DFT results

When CrS (space group Cccm) is calculated with r²SCAN+rVV10, the magnetic moment per atom is 0.00 μB per atom.
We ran r2SCAN on AgPdF3 (space group R-3c) and found that its magnetic moment per atom is 0.00 μB per atom.
We ran r2SCAN on TlAuBrCl (space group Ima2) and found that its magnetic moment per atom is 0.00 μB per atom.
We ran r²SCAN+rVV10 on NiCr2S4 (space group I4_1/amd) and found that its magnetic moment per atom is 0.57 μB per atom.
We ran r2SCAN on BaNi2F6 (space group Fm-3m) and found that its magnetic moment per atom is 0.00 μB per atom.
We ran r2SCAN on Gd12Ru2Cu3Ag2 (space group Imm2) (remark: the magnetic order is undecided) and found that its magnetic moment per atom is 4.85 μB per atom.
When monoclinic LaBiOS2 is calculated with r²SCAN+rVV10, the magnetic moment per atom is 0.00 μB per atom.
We ran r²SCAN+rVV10 on In(TeO3)Cl (space group P2_1/c) and found that its magnetic moment per atom is 0.00 μB per atom.
When K2Ga3Te4 (space group R-3m) is calculated with r²SCAN+rVV10, the magnetic moment per atom is 0.00 μB per atom.
We ran PBE on CaMg(TeO3)2 (space group P3m1) and found that its magnetic moment per atom is 0.00 μB per atom.
We ran PBE on Heusler GdAg2In and found that its magnetic moment per atom is 0.00 μB per atom.
When KCuHg(CN)3 (space group R-3m) is calculated with r²SCAN+rVV10, the magnetic moment per atom is 0.00 μB per atom.